Calculations on trigonal Hg5MgS3Se3 [P3m1, No. 156] with SevenNet-0 (machine-learned potential) yield a G_H of 11.49 GPa, a Young's modulus (Voigt–Reuss–Hill average) of 31.76 GPa, a stiffness matrix element C11 of 60.70 GPa, a stiffness matrix element C12 of 38.66 GPa, a stiffness matrix element C13 of 32.88 GPa and a stiffness matrix element C33 of 71.90 GPa. Calculations on hexagonal AlMg [P-6m2, No. 187] with MEAM (force field) yield a G_H of 23.14 GPa, a Young's modulus (Voigt–Reuss–Hill average) of 60.17 GPa, an energy relative to the CuPt-type phase of 13.85 meV atom⁻¹, a ν_H of 0.300, a longitudinal wave velocity of the polycrystalline aggregate of 6.150 km s⁻¹ and a S-wave velocity of the polycrystalline material of 3.287 km s⁻¹. Calculations on trigonal ordered Sc1.5Al0.5YN3 [P3m1, No. 156] with PET-MAD-S 1.6 (machine-learned potential) yield a G_H of 52.53 GPa, a Young's modulus (Voigt–Reuss–Hill average) of 138.9 GPa, a stiffness matrix element C11 of 185.2 GPa, a stiffness matrix element C12 of 142.9 GPa, a stiffness matrix element C13 of 85.90 GPa and a stiffness matrix element C33 of 183.3 GPa. With PET-OMAD-S (machine-learned potential), we obtain for Al2PAs [Cm] a G_H of 38.66 GPa, a Young's modulus (Voigt–Reuss–Hill average) of 99.10 GPa, a ν_H of 0.282, a Vickers hardness predicted by an empirical model of 5.837 GPa, a longitudinal wave velocity of the polycrystalline aggregate of 6.439 km s⁻¹ and a S-wave velocity of the polycrystalline material of 3.549 km s⁻¹.